Computed values

Crystal & Symmetry & Case & Theory & Remark & Formation enthalpy [eV] \\
\hline
Al₄Cu₂Ni & I4/mmm & neutral antisite Ni on the Al sublattice (NiAl), 28-atom cell, from the pure elements & AM05 & doubtful: it includes the strain energy of another functional's geometry & 0.3 \\
ZnNa₂O₂ & P2₁/c & neutral vacancy on the Na sublattice (VNa) (site 1 of 2), 40-atom cell, from the pure elements & PBEsol & - & 2.8 \\
CdZrF6 & Fm-3m & neutral F interstitial, 32-atom cell, from the pure elements & PBEsol & - & 1.3 \\
Al₃Pt₁₂Nb & P4/mmm & neutral vacancy on the Al sublattice (VAl) (site 1 of 2), 32-atom cell, from the pure elements & r²SCAN & - & 3.6 \\
ThPdPb & F-43m & neutral Th vacancy, 24-atom cell, from the pure elements & r2SCAN+rVV10+SOC & doubtful & 4.8 \\
Zn₃Mg₄O₇ & R3 & neutral vacancy on the O sublattice (VO) (site 2 of 3), 28-atom cell, from the pure elements & r²SCAN & - & 5.7 \\
Zr8In2C3N3 & P-3m1 & neutral C vacancy (site 2 of 2), 48-atom cell, from the pure elements & PBEsol & - & 2.6 \\
WTaSe₂Te₂ & P3m1 & neutral vacancy on the Ta sublattice (VTa) (next to 6 Se), 36-atom cell, from the pure elements & MACE-MPA-0 (machine-learned potential) & doubtful: it includes the strain energy of another functional's geometry & 3.3 \\
SnTa₄C₂As & P6̄m2 & neutral vacancy on the C sublattice (VC), 32-atom cell, from the pure elements & optB88-vdW & doubtful: it includes the strain energy of another functional's geometry & 1.8 \\
ordered Ga₀.₈₇₅Al₀.₁₂₅As₀.₈₇₅Sb₀.₁₂₅ & R3m & neutral vacancy on the Ga sublattice (VGa) (site 7 of 7), 48-atom cell, from the pure elements & r²SCAN & - & 3.5 \\
ordered Sc₀.₃₇₅In₀.₃₇₅Ga₀.₂₅N & Cm & neutral antisite In on the Ga sublattice (InGa) (6-fold site), 48-atom cell, from the pure elements & PET-OMAD-S (machine-learned potential) & - & 0.6 \\
Sn₂NiCu₃Ag₂ & Pmm2 & neutral antisite Cu on the Sn sublattice (CuSn) (site 1 of 2), 32-atom cell, from the pure elements & PBEsol & - & 0.7 \\
SnFeLa₂O₆ & R3̄ & neutral vacancy on the Sn sublattice (VSn), 40-atom cell, from the pure elements & r²SCAN & not the ground state; doubtful & 0.1 \\
La4Te7 & Cmm2 & neutral Te vacancy (6-fold site), 33-atom cell, La-rich & r²SCAN & - & -1.3 \\
CoFeTi₂Sb₂ & I4̄2d & neutral antisite Fe on the Co sublattice (FeCo), 24-atom cell, from the pure elements & PBEsol & - & 0.9 \\
BiAlMg₂O₆ & R3 & neutral vacancy on the O sublattice (VO) (site 2 of 2), 40-atom cell, from the pure elements & HSE06 & doubtful: it includes the strain energy of another functional's geometry & 1.7 \\